{"compound": "ottemannite Sn2S3 (1 0 1)", "space_group": "No. 62", "system": "Sn-terminated, with a half layer of S and 2 S beneath, from the bulk band edges", "method": "r²SCAN+rVV10", "electron affinity (EA) [eV]": 4.05, "experimental value": "Sn2S3 (Pnma): electron affinity = 3.56 eV (single crystal, 300 K, XPS and IPES)"}
{"compound": "Sr3IrO6 (strontium iridium oxide)", "space_group": "No. 148", "system": "(01-12)-oriented surface, Sr-terminated, with 2 O, Sr and 2 O beneath, from the bulk band edges", "method": "DFT (r2SCAN)", "electron affinity (EA) [eV]": 2.85}
{"compound": "CrVMoO7", "space_group": "P-1", "system": "(011) surface, ending in O over O, V and O, from the bulk band edges", "method": "hybrid DFT (HSE06)", "electron affinity (EA) [eV]": 5.55}
{"compound": "Zr3SiO8 (0 0 1)", "space_group": "No. 121", "system": "terminated by 2 O, with ZrSi beneath, from the bulk band edges", "method": "DFT (r2SCAN)", "electron affinity (EA) [eV]": 3.37}
{"compound": "K2SnSe3", "space_group": "P-1", "system": "(110) surface, ending in K over Se, from the bulk band edges", "method": "r²SCAN+rVV10", "electron affinity (EA) [eV]": 2.87}
{"compound": "natrite (Na2CO3)", "system": "(1 1 0)-oriented surface, terminated by a half layer of Na, with O beneath, from the bulk band edges", "method": "hybrid DFT (HSE06)", "electron affinity (EA) [eV]": -0.67}
{"compound": "Co2IrO6 (cobalt iridium oxide)", "space_group": "No. 136", "system": "(0 0 1)-oriented surface, CoO2-terminated, with IrO2 beneath, from the bulk band edges", "method": "r²SCAN+U", "electron affinity (EA) [eV]": 5.55}
{"compound": "monoclinic AlNbO4 (0 0 1)", "space_group": "No. 12", "system": "terminated by 2 O, with Al beneath, from the bulk band edges", "method": "hybrid DFT (HSE06)", "electron affinity (EA) [eV]": 3.21}
{"compound": "Sc2Se3 (scandium selenide)", "space_group": "No. 15", "system": "(1 0 -1)-oriented surface, Sc2Se3-terminated, with Sc2Se3 beneath, from the bulk band edges", "method": "hybrid DFT (HSE06)", "electron affinity (EA) [eV]": 4.33}
{"compound": "LTO La2NiO4 (0 0 1)", "system": "terminated by a half layer of O, with O beneath, from the bulk band edges", "method": "hybrid DFT (HSE06)", "electron affinity (EA) [eV]": 2.16}
{"compound": "CuGeO3", "space_group": "R-3", "system": "(10-11) surface, ending in Cu over 2 O, from the bulk band edges", "method": "DFT (r2SCAN)", "electron affinity (EA) [eV]": 4.88}
{"compound": "NH4AsO2 (1 0 -2)", "space_group": "No. 14", "system": "H-terminated, with N beneath, from the bulk band edges", "method": "hybrid DFT (HSE06)", "electron affinity (EA) [eV]": 0.47}